hydroxylated monoclinic ZrO$_2$ ($\bar{1}$11) slab, 4.5 bridging OH per nm², 3.0 OH per nm² replaced by Br, lateral cell area of 1.33 nm²
functional: r2SCAN+rVV10
mean Bader charge (added Br bonded to 2 Zr): -0.67 e
mean Br-Zr bond length (added Br bonded to 2 Zr): 2.887 Å

initially bare monoclinic HfO2(-111), after adsorbing 1.5 HBr per nm², 1.31 nm² cell
functional: r2SCAN+rVV10
mean Bader charge (added Br bonded to 1 Hf): -0.69 e
mean Br-Hf bond length (added Br bonded to 1 Hf): 2.730 Å

monolayer H-terminated Si(111) (one H per top Si atom) after adsorbing 5.2 HF molecules per nm², lateral cell area of 1.15 nm²
functional: r2SCAN+rVV10
remark: a rebuilt layer, which a real surface needn't reach
mean Bader charge (added H bonded to 1 Si): -0.66 e
mean H-Si bond length (added H bonded to 1 Si): 1.487 Å

a rearranged form of amorphous Al2O3 with OH, after adsorbing 7.2 HF per nm², 1.11 nm² cell
functional: r2SCAN+rVV10
remark: a rebuilt layer, which a real surface needn't reach; one patch of a glass that a learned potential made
mean Bader charge (added F bonded to 1 Al): -0.87 e
mean F-Al bond length (added F bonded to 1 Al): 1.701 Å